Calculated properties

SrYIn₂ in P4/mmm, tetragonal by DFT (r2SCAN) → unscreened Drude plasma frequency ħω_p 4.34 eV, minimum unscreened ħω_p over polarizations 3.98 eV, energy of the lowest plasmon mode 11.52 eV, LSPR quality factor −ε′/ε″ (λ = 633 nm) 0.17, solar energy absorption of an opaque layer 40 %, visible light transmission (VLT) through a 10 nm film 22 %
Ca₈Mg₂Zn in C2/m, monoclinic by DFT (r2SCAN) → unscreened Drude plasma frequency ħω_p 3.06 eV, minimum unscreened ħω_p over polarizations 2.95 eV, energy of the lowest plasmon mode 9.27 eV, LSPR quality factor −ε′/ε″ (λ = 633 nm) 1.5, solar energy absorption of an opaque layer 29 %, visible light transmission (VLT) through a 10 nm film 57 %
Y₅As₄S in I4/m, tetragonal by DFT (r2SCAN) → unscreened Drude plasma frequency ħω_p 3.52 eV, energy of the lowest plasmon mode 1.11 eV, extent of the optically clear region above the plasmon energy 0.45 eV, solar energy absorption of an opaque layer 64 %, visible light transmission (VLT) through a 10 nm film 46 %, energy width ΔE of the hyperbolic window 0.00 eV
Ca2Pt3AuGe4 in P-4m2 by DFT (r2SCAN) → unscreened Drude plasma frequency ħω_p 4.90 eV, minimum unscreened ħω_p over polarizations 2.59 eV, energy of the lowest plasmon mode 14.36 eV, LSPR quality factor −ε′/ε″ (λ = 633 nm) 0.76, solar energy absorption of an opaque layer 35 %, visible light transmission (VLT) through a 10 nm film 38 %
TbNiIn₂ in Cmcm, orthorhombic by DFT (r2SCAN) → unscreened Drude plasma frequency ħω_p 3.68 eV, minimum unscreened ħω_p over polarizations 3.13 eV, energy of the lowest plasmon mode 12.80 eV, LSPR quality factor −ε′/ε″ (λ = 633 nm) 0.02, solar energy absorption of an opaque layer 45 %, visible light transmission (VLT) through a 10 nm film 26 %
Ca2Ni2Si in C2/c by DFT (r2SCAN) → unscreened Drude plasma frequency ħω_p 3.40 eV, minimum unscreened ħω_p over polarizations 1.66 eV, energy of the lowest plasmon mode 12.82 eV, LSPR quality factor −ε′/ε″ (λ = 633 nm) 0.23, solar energy absorption of an opaque layer 43 %, visible light transmission (VLT) through a 10 nm film 32 %
La₄GeTe₃ in I4/mmm, tetragonal by r2SCAN+rVV10 → unscreened Drude plasma frequency ħω_p 3.62 eV, minimum unscreened ħω_p over polarizations 3.29 eV, energy of the lowest plasmon mode 10.51 eV, solar energy absorption of an opaque layer 63 %, visible light transmission (VLT) through a 10 nm film 51 %, energy width ΔE of the hyperbolic window 0.00 eV
NdZnIn in P6₃/mmc, hexagonal by DFT (r2SCAN) → unscreened Drude plasma frequency ħω_p 3.27 eV, minimum unscreened ħω_p over polarizations 2.10 eV, energy of the lowest plasmon mode 12.08 eV, solar energy absorption of an opaque layer 48 %, visible light transmission (VLT) through a 10 nm film 35 %, energy width ΔE of the hyperbolic window 0.01 eV
ScHfNb in P4/nmm, tetragonal by DFT (r2SCAN) → unscreened Drude plasma frequency ħω_p 4.05 eV, minimum unscreened ħω_p over polarizations 1.97 eV, energy of the lowest plasmon mode 12.73 eV, LSPR quality factor −ε′/ε″ (λ = 633 nm) 0.30, solar energy absorption of an opaque layer 39 %, visible light transmission (VLT) through a 10 nm film 31 %
CeMo₂Si₂C in P4/mmm, tetragonal by DFT (r2SCAN) → unscreened Drude plasma frequency ħω_p 2.61 eV, energy of the lowest plasmon mode 17.36 eV, solar energy absorption of an opaque layer 45 %, visible light transmission (VLT) through a 10 nm film 23 %, energy width ΔE of the hyperbolic window 0.00 eV, average imaginary part of the interband relative permittivity (800–2500 nm) 39
BaLaTi₂O₆ in P4/mmm, tetragonal by r2SCAN+U → unscreened Drude plasma frequency ħω_p 2.69 eV, minimum unscreened ħω_p over polarizations 2.62 eV, energy of the lowest plasmon mode 1.21 eV, extent of the optically clear region above the plasmon energy 2.95 eV, solar energy absorption of an opaque layer 76 %, visible light transmission (VLT) through a 10 nm film 93 %
Nb₆RhPd in Pm-3, cubic by DFT (r2SCAN) → unscreened Drude plasma frequency ħω_p 2.90 eV, energy of the lowest plasmon mode 10.27 eV, LSPR quality factor −ε′/ε″ (λ = 633 nm) 0.19, solar energy absorption of an opaque layer 31 %, visible light transmission (VLT) through a 10 nm film 11 %, average imaginary part of the interband relative permittivity (800–2500 nm) 73
CaHfCu₂ in P4/mmm, tetragonal by DFT (r2SCAN) → unscreened Drude plasma frequency ħω_p 4.24 eV, minimum unscreened ħω_p over polarizations 2.41 eV, energy of the lowest plasmon mode 12.53 eV, LSPR quality factor −ε′/ε″ (λ = 633 nm) 0.04, solar energy absorption of an opaque layer 44 %, visible light transmission (VLT) through a 10 nm film 37 %
ScMgZnSn in Pmmm, orthorhombic by DFT (r2SCAN) → unscreened Drude plasma frequency ħω_p 5.14 eV, minimum unscreened ħω_p over polarizations 4.84 eV, energy of the lowest plasmon mode 13.81 eV, solar energy absorption of an opaque layer 41 %, visible light transmission (VLT) through a 10 nm film 17 %, energy width ΔE of the hyperbolic window 0.00 eV
LaPdIn in Pnma by DFT (r2SCAN) → unscreened Drude plasma frequency ħω_p 2.71 eV, minimum unscreened ħω_p over polarizations 2.36 eV, energy of the lowest plasmon mode 11.84 eV, LSPR quality factor −ε′/ε″ (λ = 633 nm) 0.07, solar energy absorption of an opaque layer 43 %, visible light transmission (VLT) through a 10 nm film 26 %
Hf₂PdCu₃Al₂ in P-4m2, tetragonal by DFT (r2SCAN) → unscreened Drude plasma frequency ħω_p 4.34 eV, energy of the lowest plasmon mode 15.87 eV, LSPR quality factor −ε′/ε″ (λ = 633 nm) 0.11, solar energy absorption of an opaque layer 47 %, visible light transmission (VLT) through a 10 nm film 34 %, energy width ΔE of the hyperbolic window 0.00 eV
SrPt₂GeSi in P4/nmm, tetragonal by DFT (r2SCAN) → unscreened Drude plasma frequency ħω_p 4.83 eV, minimum unscreened ħω_p over polarizations 2.08 eV, energy of the lowest plasmon mode 15.27 eV, LSPR quality factor −ε′/ε″ (λ = 633 nm) 0.60, solar energy absorption of an opaque layer 36 %, visible light transmission (VLT) through a 10 nm film 39 %
LaNiAs₂ in I-4m2, tetragonal by DFT (r2SCAN) → unscreened Drude plasma frequency ħω_p 3.97 eV, energy of the lowest plasmon mode 15.39 eV, solar energy absorption of an opaque layer 52 %, visible light transmission (VLT) through a 10 nm film 29 %, energy width ΔE of the hyperbolic window 0.00 eV, average imaginary part of the interband relative permittivity (800–2500 nm) 19
SrIrPdSi₂ in I-4m2, tetragonal by DFT (r2SCAN) → unscreened Drude plasma frequency ħω_p 4.53 eV, minimum unscreened ħω_p over polarizations 4.11 eV, energy of the lowest plasmon mode 16.17 eV, LSPR quality factor −ε′/ε″ (λ = 633 nm) 0.44, solar energy absorption of an opaque layer 42 %, visible light transmission (VLT) through a 10 nm film 41 %
Zr₆RhPt in I4/mmm, tetragonal by DFT (r2SCAN) → unscreened Drude plasma frequency ħω_p 4.18 eV, minimum unscreened ħω_p over polarizations 3.72 eV, energy of the lowest plasmon mode 10.65 eV, LSPR quality factor −ε′/ε″ (λ = 633 nm) 0.51, solar energy absorption of an opaque layer 35 %, visible light transmission (VLT) through a 10 nm film 23 %
Mg₆Ir₂Cu in P-3m1, trigonal by DFT (r2SCAN) → unscreened Drude plasma frequency ħω_p 4.77 eV, minimum unscreened ħω_p over polarizations 4.31 eV, energy of the lowest plasmon mode 13.88 eV, LSPR quality factor −ε′/ε″ (λ = 633 nm) 0.25, solar energy absorption of an opaque layer 36 %, visible light transmission (VLT) through a 10 nm film 29 %
Sr₂Pd₅Zn₄ in Fmmm, orthorhombic by DFT (r2SCAN) → unscreened Drude plasma frequency ħω_p 4.39 eV, minimum unscreened ħω_p over polarizations 3.34 eV, energy of the lowest plasmon mode 7.36 eV, LSPR quality factor −ε′/ε″ (λ = 633 nm) 0.41, solar energy absorption of an opaque layer 39 %, visible light transmission (VLT) through a 10 nm film 33 %
Ba₈RhPdPt₂ in Cmmm, orthorhombic by DFT (r2SCAN) → unscreened Drude plasma frequency ħω_p 1.89 eV, minimum unscreened ħω_p over polarizations 1.83 eV, energy of the lowest plasmon mode 6.80 eV, LSPR quality factor −ε′/ε″ (λ = 633 nm) 0.41, solar energy absorption of an opaque layer 54 %, visible light transmission (VLT) through a 10 nm film 51 %
BaRh₄Sn₆ in I-42m, tetragonal by DFT (r2SCAN) → unscreened Drude plasma frequency ħω_p 2.74 eV, minimum unscreened ħω_p over polarizations 1.74 eV, energy of the lowest plasmon mode 13.38 eV, solar energy absorption of an opaque layer 50 %, visible light transmission (VLT) through a 10 nm film 18 %, energy width ΔE of the hyperbolic window 0.00 eV
TiNb₆Rh₂ in C2/m, monoclinic by DFT (r2SCAN) → unscreened Drude plasma frequency ħω_p 4.14 eV, minimum unscreened ħω_p over polarizations 3.87 eV, energy of the lowest plasmon mode 12.64 eV, LSPR quality factor −ε′/ε″ (λ = 633 nm) 0.43, solar energy absorption of an opaque layer 31 %, visible light transmission (VLT) through a 10 nm film 15 %
Ba₂La₃Se₆ in C2/m, monoclinic by r2SCAN+rVV10 → unscreened Drude plasma frequency ħω_p 2.22 eV, minimum unscreened ħω_p over polarizations 2.15 eV, energy of the lowest plasmon mode 0.94 eV, extent of the optically clear region above the plasmon energy 0.77 eV, solar energy absorption of an opaque layer 79 %, visible light transmission (VLT) through a 10 nm film 91 %
Cu3AuIn in Imma by DFT (r2SCAN) → unscreened Drude plasma frequency ħω_p 7.17 eV, minimum unscreened ħω_p over polarizations 6.62 eV, energy of the lowest plasmon mode 11.12 eV, LSPR quality factor −ε′/ε″ (λ = 633 nm) 0.92, solar energy absorption of an opaque layer 24 %, visible light transmission (VLT) through a 10 nm film 34 %
AgGaAl₄ in P2₁/m, monoclinic by DFT (r2SCAN) → unscreened Drude plasma frequency ħω_p 8.28 eV, minimum unscreened ħω_p over polarizations 7.71 eV, energy of the lowest plasmon mode 14.98 eV, LSPR quality factor −ε′/ε″ (λ = 633 nm) 1.5, solar energy absorption of an opaque layer 14 %, visible light transmission (VLT) through a 10 nm film 10 %
ScRuSn in Cmcm, orthorhombic by DFT (r2SCAN) → unscreened Drude plasma frequency ħω_p 3.92 eV, minimum unscreened ħω_p over polarizations 3.80 eV, energy of the lowest plasmon mode 14.61 eV, solar energy absorption of an opaque layer 47 %, visible light transmission (VLT) through a 10 nm film 21 %, energy width ΔE of the hyperbolic window 0.00 eV
PuNi₄Cd in F-43m, cubic by DFT (r2SCAN) → unscreened Drude plasma frequency ħω_p 2.16 eV, energy of the lowest plasmon mode 9.60 eV, LSPR quality factor −ε′/ε″ (λ = 633 nm) 0.16, solar energy absorption of an opaque layer 40 %, visible light transmission (VLT) through a 10 nm film 24 %, average imaginary part of the interband relative permittivity (800–2500 nm) 50
La2YSe4 in Cmcm by r2SCAN+rVV10 → unscreened Drude plasma frequency ħω_p 2.09 eV, minimum unscreened ħω_p over polarizations 1.04 eV, energy of the lowest plasmon mode 1.21 eV, extent of the optically clear region above the plasmon energy 0.10 eV, solar energy absorption of an opaque layer 75 %, visible light transmission (VLT) through a 10 nm film 78 %
Y2Mg2Zn15 in R-3m by DFT (r2SCAN) → unscreened Drude plasma frequency ħω_p 4.33 eV, minimum unscreened ħω_p over polarizations 4.21 eV, energy of the lowest plasmon mode 12.53 eV, LSPR quality factor −ε′/ε″ (λ = 633 nm) 0.04, solar energy absorption of an opaque layer 33 %, visible light transmission (VLT) through a 10 nm film 12 %